DFT results

Formula & Symmetry & System & Functional & Remark & Result \\
\hline
francium copper oxide (FrCuO) & Cmcm & (100) facet, slab thickness = 12.2 Å & MS0 & - & ionization potential (IP) 2.32 eV \\
Ag5Al7 & P2/m & neutral Ag-on-Al antisite (next to 2 Ag and 10 Al), 24-atom cell, Al-rich & MACE-MPA-0 (machine-learned potential) & - & energy of formation 0.06 eV \\
Al$_2$InPSb$_2$ (11$\bar{2}$0) surface & P3m1 & slab thickness = 4.3 Å & HISS & doubtful: this k-mesh is coarse for a metal & EA 3.51 eV \\
intermetallic La$_2$CuZn$_4$Ga$_3$ & P$\bar{4}$m2 & neutral interstitial H atom, pure-element reservoirs, 30-atom supercell & HSE06 & doubtful: it includes the strain energy of another functional's geometry & energy of formation -0.45 eV \\
Sn$_3$PbSeS$_3$ & Cm & - & SOGGA & doubtful: it includes the strain energy of another functional's geometry & mixing enthalpy with respect to Pm PbSn$_3$S$_4$ and Pm PbSn$_3$Se$_4$ 3.842 meV/atom \\
intermetallic Cs$_2$Rb$_2$HgBi$_2$ & R$\bar{3}$m & - & HSE06 & - & computed widest gap in the density of states around E$_F$ 0.863 eV; computed HOMO-LUMO gap 0.863 eV \\
CsNa2H2F & Immm & - & PBEsol+D3 & doubtful: it includes the strain energy of another functional's geometry & E$_f$ -1.17 eV atom⁻¹ \\
SC16 gallium monoarsenide & - & Zn at the Ga position, 1/16 substitution & r²SCAN & - & lattice parameter a 6.949 angstrom; volume change per atom -0.574 % \\
intermetallic CoRuAg$_3$Cu$_3$ & P2/m & - & r²SCAN & doubtful & E$_f$ 0.27 eV atom⁻¹ \\
intermetallic TiAg$_3$Zn$_{12}$ & P4/mmm & - & r²SCAN & - & N(E) within ~0.4 eV of E$_F$ 0.314 states/eV per atom \\
intermetallic SrCaNiZn & R3m & neutral antisite Ca on the Zn sublattice, pure-element reservoirs, 28-atom supercell & GGA-PBEsol & - & energy of formation 1.54 eV \\
Zn4SSe3 & P-43m & As substituting for S, 1 in 4 & GAM & - & substitutional energy 2.27 eV \\
BaHg2 & Imma & neutral Ba vacancy, 24-atom cell, Ba-rich & GGA-PBEsol & - & energy of formation 2.42 eV \\
potassium tin hydride (KSnH) & P2$_1$/m & - & HLE16 & - & directional harmonic mean hole mass ⟨1/m$_h$*⟩⁻¹ 0.931 m₀ \\
AuSbTe2 & Cmmm & - & GGA-PBEsol & - & N(E) within ~0.4 eV of E$_F$ 0.474 states/eV per atom \\
intermetallic Y$_3$Cu$_7$Zn$_2$ & C2/m & Ta at the Y position (16-fold site), 1/9 substitution & GGA-PBEsol & - & substitutional energy 1.70 eV \\
barium indium arsenide (BaInAs) & Pnma & - & OFR2 & doubtful: it includes the strain energy of another functional's geometry & E$_f$ -0.93 eV atom⁻¹ \\
Sr2GeAs2 & P21/c & - & PBEsol+D3(BJ) & - & computed electronic band gap 0.51 eV \\
RuCoNi2 & R-3m & (11-20) surface, 3.8 Å film & HSE06 & - & N(E) within ~0.2 eV of E$_F$ 0.318 states/eV per atom; spin polarization near the Fermi level -25.73 %; largest on-site spin moment 2.283 Bohr magnetons \\
Ru2PtNiAl4 & P4mm & In substituting for Ru (14-fold site), 1 in 8 & r²SCAN+rVV10 & - & N(E) within ~0.4 eV of E$_F$ 0.301 states/eV per atom \\
La5Ga4Al & P4/mmm & (110) surface, 10.5 Å film & HSE06 & - & N(E) within ~0.2 eV of E$_F$ 0.463 states/eV per atom \\
intermetallic Ti$_4$In & - & thin (010)-oriented layer, film thickness ca. 8 Å, Miller indices {001} in the underlying tetragonal lattice, Al substitution at the outermost In positions & HSE06 & - & computed electronic band gap 0.00 eV \\
In$_3$SeF$_7$ & P3m1 & 2D form, 1 ML & HSE06+D3 & - & cleavage energy 0.08 J m-2 \\
intermetallic TaPd$_2$ (001) surface & I4/mmm & slab thickness = 12.5 Å & optPBE-vdW & - & work function Φ 5.24 eV \\
strontium manganese fluoride (SrMn$_2$F$_6$) & C2/m & (010) facet, slab thickness = 6.1 Å & r²SCAN & not the ground state & largest on-site spin moment 4.430 Bohr magnetons \\
Sc$_4$SbTe$_3$ & Cmmm & Sn at the Sb position, 1/4 substitution & MACE-MPA-0 (machine-learned potential) & - & substitutional energy 0.49 eV \\
intermetallic CoPt$_3$Ni$_3$ & R3m & - & EAM (force field) & - & volume 12.6 Å^3/atom \\
platinum monoboride (PtB) & - & thin (100)-oriented layer, with a thickness of about 8 Å & r²SCAN & - & N(E) within ~0.2 eV of E$_F$ 0.438 states/eV per atom \\
intermetallic Pt$_4$Pd$_4$Zn & I4/mmm & - & GGA-PBEsol & - & N(E) within ~0.2 eV of E$_F$ 1.164 states/eV per atom; VRH shear modulus G 71.06 GPa; E$_{Hill}$ 193.4 GPa; C11 366.8 GPa; C12 142.2 GPa; C13 195.3 GPa \\
Na2PdH4 & I4/mmm & - & LDA & - & volume 12.1 Å^3/atom \\
lithium tin sulfide (LiSnS$_2$) & R$\bar{3}$m & (11$\bar{2}$0) facet, slab thickness = 9.4 Å & optPBE-vdW & - & work function Φ 4.76 eV \\
lanthanum scandium oxide (La$_3$ScO$_6$) & Amm2 & neutral La-site vacancy (site 2 of 2), 30-atom host supercell & optB86b-vdW & doubtful & net μ$_{spin}$ per cell 2.999 Bohr magnetons \\